Computed values

| compound | case | functional | remark | result |
|---|---|---|---|---|
| amorphous In-Ga-Zn-O (In:Ga:Zn = 3:2:1) | Ga atom (bonded to 5 O at 1.86 to 2.20 Å), pristine structure from quench run 8 | r²SCAN | such values missed their lab check; a learned potential made the glass; the sign means little, as η is near 1 | ⁷¹Ga NMR quadrupolar coupling parameter C_Q 3.2 MHz; quadrupolar asymmetry 1 |
| amorphous In-Ga-Zn-O (In:Ga:Zn = 2:3:1) | Ga atom (bonded to 5 O at 1.84 to 2.34 Å), pristine structure from quench run 3 | HSE06 on r²SCAN geometries | such values missed their lab check; a learned potential made the glass | ⁷¹Ga NMR quadrupolar coupling parameter C_Q -5.9 MHz |
| amorphous Ga2O3 | Ga atom (bonded to 5 O at 1.83 to 2.01 Å), defect-free, quenched sample 5 | HSE06 on r²SCAN geometries | such values missed their lab check; a learned potential made the glass | ⁷¹Ga NMR quadrupolar coupling parameter C_Q -9.1 MHz |
| amorphous In-Ga-Zn oxide (In:Ga:Zn = 1:2:1) | Ga atom (bonded to 4 O; to 5 O without the defect; 2.31 Å from the defect) at an O vacancy with one H 2.4 Å away (charge -1; as H on metal; the missing O was bonded to 3 Ga; the metals nearest to the vacant site are Ga at 1.4 Å, Zn at 2.0 Å, Ga at 2.3 Å, Zn at 3.0 Å and Ga at 3.2 Å) | LAK on r²SCAN geometries | such values missed their lab check; a learned potential made the glass; metals trap two of the electrons, and in HSE06 such forms are almost never as stable as charge +1 | ⁷¹Ga NMR quadrupolar coupling parameter C_Q -27.8 MHz |